Computed values

We ran hybrid DFT (HSE06) on the vacancy–Sc complex ($\mathrm{V_{Al}}$–$\mathrm{Sc_{Al}}$) in 2H-aluminium nitride (charge -2, spin 1/2, about C1 symmetry, nucleus: Al with 4 N at 1.87 to 1.90 Å, 1.87 Å from the atom with the most spin, the lower in isotropic coupling's size of 2 such) (remark: the isotropic part lacks core polarization) and found that its principal ²⁷Al hyperfine coupling of smallest magnitude is -27.1 MHz, its ²⁷Al principal hyperfine constant A$_{ii}$ (middle in magnitude) is -30.2 MHz and its ²⁷Al principal hyperfine constant A$_{ii}$ (largest in magnitude) is -30.7 MHz.
When the F–Ca complex ($\mathrm{F_{O}}$–$\mathrm{Ca_{Al}}$) in alpha-aluminum(III) oxide [R-3c] (charge +1, spin 1/2, about C1 symmetry, nucleus: Al with 6 O at 1.80 to 2.17 Å, 2.17 Å from the atom with the most spin) is calculated with hybrid DFT (HSE06) (remark: the isotropic part lacks core polarization), the principal ²⁷Al hyperfine coupling of smallest magnitude is -22.4 MHz, the ²⁷Al principal hyperfine constant A$_{ii}$ (middle in magnitude) is -23.5 MHz and the ²⁷Al principal hyperfine constant A$_{ii}$ (largest in magnitude) is -24.2 MHz.